DFT results

According to r2SCAN+U, Co2V2O5(SeO3)2 (P21/m) has an electron density of states mass of 6.0 m_e, an effective density of conduction states at 300 K of 3.6e+20 per cm³, a distance to the next conduction band of its spin of 0.00 eV, a hole mass of 19 m_e, a hole density of states mass of 15 m_e and an effective density of valence states at 300 K of 1.5e+21 per cm³. According to DFT (r2SCAN), V6Cr3Mn (No. 11) has an electrons per atom (filled shells, V 3d) of 4.0, a band centre from the Fermi level (filled shells, V 3d) of -1.55 eV, an electrons per atom (filled shells, Cr 3d) of 5.2, a band centre from the Fermi level (filled shells, Cr 3d) of -1.64 eV, an electrons per atom (filled shells, Mn 3d) of 5.9 and a band centre from the Fermi level (filled shells, Mn 3d) of -2.12 eV. At the DFT (r2SCAN) level, CrIrPt2 (No. 123) shows a site moments (Cr) of 2.86 μB, a site moments (Ir) of -0.26 μB and a site moments (Pt) of -0.06 μB. According to DFT (r2SCAN), Ca2Ni4SiP3 (No. 99) has an energy of formation of -0.87 eV/atom. At the DFT (r2SCAN) level, Ca2CuAu2 (No. 71) shows a resistivity times mean free path along worst axis of 23.0 ×10⁻¹⁶ Ω m². According to DFT (r2SCAN), HfNbMo (No. 107) has a mean Bader basin volume (Hf) of 16.4 Å³, a mean Bader basin volume (Nb) of 18.1 Å³ and a mean Bader basin volume (Mo) of 20.5 Å³. At the DFT (r2SCAN) level, Sc2MnRh3 (No. 65) shows an elastic constant (C11) of 247 GPa, an elastic constant (C12) of 105 GPa, an elastic constant (C13) of 120 GPa, an elastic constant (C22) of 246 GPa, an elastic constant (C23) of 117 GPa and an elastic constant (C33) of 235 GPa. According to DFT (r2SCAN), Sc4SiSeS2 (No. 10) has a unscreened plasma energy of free electrons of 4.19 eV, a least unscreened plasma energy over polarisations of 3.63 eV, a lowest plasmon of 18.53 eV, a sunlight absorbed by an opaque piece of 54 %, a daylight through a 10 nm film of 42 % and a width of hyperbolic range of 0.00 eV. At the r2SCAN shifted to the HSE06 gap level, Ba6Y2Ga4O15 (No. 13) shows a refractive index at long wavelengths of 1.87, an electronic permittivity of 3.48, a refractive index at 589 nm of 1.90, a birefringence at long wavelengths of 0.026, a birefringence at 589 nm of 0.028 and a Abbe number of 42. At the DFT (r2SCAN) level, Ag2SnF7 (No. 15) shows a Curie Weiss temperature of 303 K. According to DFT (r2SCAN), La4RuIr2 (No. 12) has an electrons per atom (filled shells, Ir 5d) of 8.0 and a band centre from the Fermi level (filled shells, Ir 5d) of -2.46 eV. At the r2SCAN+rVV10 level, HgPuO2(TeO3)2 (No. 12) shows an electron mass (along b) of 2.7 m_e. At the DFT (r2SCAN) level, NaCm(CO3)2 (No. 26) shows a hole mass (along a) of 4.1 m_e and a hole mass (along b) of 13 m_e. According to DFT (r2SCAN), SrPtAuIn (No. 160) has a width of hyperbolic range of 0.00 eV and a mean interband ε2 from 800 to 2500 nm of 26. At the r2SCAN+U level, CaLa2MoO6 (No. 14) shows an electron density of states mass of 16 m_e, an effective density of conduction states at 300 K of 1.6e+21 per cm³, a distance to the next conduction band of its spin of 0.00 eV, a hole mass of 8.4 m_e, a hole density of states mass of 8.6 m_e and an effective density of valence states at 300 K of 6.3e+20 per cm³. At the DFT (r2SCAN) level, CaCuZn2 (Cmcm) shows a nearest neighbours (Cu–Zn) of 2.49 Å and a nearest neighbours (Ca–Cu) of 2.85 Å. At the r2SCAN+U level, Mg30NiCoO32 (No. 123) shows a volume of 9.3 Å³/atom. According to hybrid DFT (HSE06), CdInSnS4 (Imma) has a calculated band gap of 0.00 eV. At the hybrid DFT (HSE06) level, Li6Te2S (No. 139) shows a calculated least direct gap of 3.46 eV, a calculated band gap with spin-orbit coupling of 2.98 eV and a calculated least direct gap with spin-orbit coupling of 3.20 eV. At the DFT (r2SCAN) level, DyCoC (P42/mmc) shows a plasma frequency of 0.90 eV, a rms Fermi velocity of 1.49 ×10⁵ m/s, a resistivity times mean free path of 95.6 ×10⁻¹⁶ Ω m², a lowest plasma frequency of 0.77 eV, a highest plasma frequency of 0.96 eV and a resistivity times mean free path along best axis of 87.7 ×10⁻¹⁶ Ω m². According to r2SCAN+rVV10, Rb2K3BaBr6 (C2/m) has an absorption of a small sphere in water (400 to 700 nm) of 2.6 μm²/μm³ and an absorption of a small sphere in water (700 to 1350 nm) of 11 μm²/μm³. According to DFT (r2SCAN), Ti3Nb3Ge4 (Amm2) has a mean interband ε2 from 800 to 2500 nm of 40. According to DFT (r2SCAN), B19 MoRh (No. 51) has a mean interband ε2 from 800 to 2500 nm of 33. According to DFT (r2SCAN), the 119Sn Mössbauer spectrum of Mg2SnS4 (Pnma) has an isomer shift against CaSnO3 or SnO2 (Sn) of 1.31 mm/s, a quadrupole splitting (Sn) of 0.34 mm/s, a field gradient Vzz (Sn) of -3.75 ×10²¹ V/m² and a field gradient's asymmetry (Sn) of 0.72.